At the HSE06 level, TiTa$_2$NbMo$_4$(11-20) (R-3m) (9.0 Å film) shows a density of states N(E) averaged over approximately E$_F$ ± 0.2 eV of 0.661 states/eV per atom.
According to MACE-MPA-0 (machine-learned potential), a neutral P interstitial in YZrP2 (R-3m) (28-atom cell, from the pure elements) has a formation energy of 3.33 eV.